PBEsol predicts that Heusler MnFe2Si (-1.6% biaxial strain in the (110) plane) has a softest optical mode frequency at q = 0 (negative if unstable) of 255.7 cm-1. HSE06 gives AlLaCu [P4/nmm] a softest optical mode frequency at q = 0 (negative if unstable) of 93.14 cm-1. OFR2 predicts that ZrTa2Ru3 [P4/mmm] has a mean density of states in a window of roughly ±0.2 eV centred on EF of 0.817 states/eV per atom. PBEsol gives Ba2RuTlO6 [Fm-3m] (on the lattice of Ba2RuAlO6) a calculated energy band gap of 0.29 eV. r2SCAN gives InAl3N3As [Pm] (at 16 GPa) (remark: without LO-TO splitting) a highest optical phonon frequency at Γ of 800 cm-1. SG4 gives InGa4Sb5 [R3m] (+2.4% biaxial strain in the (0001) plane) a strain energy per atom of 9.845 meV/atom and an avg. in-plane stress (+ = tension) of 2.247 GPa. BEEF-vdW predicts that 3R-NbSe2 (-0.5% biaxial strain in the (0001) plane) has a softest optical mode frequency at q = 0 (negative if unstable) of 124.7 cm-1. MACE-MPA-0 (machine-learned potential) predicts that W5VN6 [P-6m2] has a volume per atom of 9.7 A^3/atom. PBEsol gives Mg2Zn2CdS5 [Cm] a volume per atom of 21.5 A^3/atom. LDA gives Ba2SbAsO6 [Fm-3m] a bulk modulus B0 of 157 GPa. r2SCAN predicts that AgCuAl2Se4 [I-42m] has a hole effective mass (harmonic mean over directions) of 0.417 m_0, a polycrystalline shear modulus in the Voigt-Reuss-Hill approximation of 23.49 GPa, an aggregate Young's modulus Y (VRH) of 63.05 GPa, a c11 of 87.20 GPa and a c12 of 59.67 GPa. PET-MAD-S 1.6 (machine-learned potential) gives CsNaSn2Cl6 [R3] a volume per atom of 33.2 A^3/atom. LDA gives GeSc2SeTe3 [R3m] a mean density of states in a window of roughly ±0.2 eV centred on EF of 0.227 states/eV per atom. r2SCAN gives CdHg2Zn3S6 [P3m1] an enthalpy of formation of -0.68 eV atom⁻¹. PBEsol predicts that LaPt2Au [P4/mmm] has a volume per atom of 18.9 A^3/atom. PBEsol predicts that ZrPd2 [I4/mmm] (on the lattice of TiPd2) has a softest optical mode frequency at q = 0 (negative if unstable) of 181.5 cm-1.